Computed values

LC-ωPBE predicts that a Si dangling bond (backed by two Si and one O) near the interface of SiO2 on Si(001) under 1.5% biaxial tension (0.7 Å into the Si from interface 2, total charge 0, reaction: Si• + H2 → Si-H + H) (remark: one path at one site in one model; the same calculation in HSE06 missed its lab check) has an E(separated products) − E(separated reactants) of 1.06 eV.
r2SCAN gives a Ge DB backed by three Ge atoms near the Ge(001)/GeO2 interface (1.5 Å into the Ge from interface 2, total charge 0, reaction: Ge• + HF → Ge-F + H) (remark: one path at one site in one model; not checked against measurements) an E(separated products) − E(separated reactants) of 1.29 eV.
HISS gives a Si dangling bond (backed by three O) near the interface of SiO2 on the polar faces of 4H-SiC (4.6 Å into the amorphous SiO2 from interface 1, the Si face, (0001), of 4H-SiC against SiO2, total charge 0, reaction: Si• + HF → Si-F + H) (remark: one path at one site in one model; an end point may not be fully relaxed; not checked against measurements) an E(separated products) − E(separated reactants) of -1.09 eV.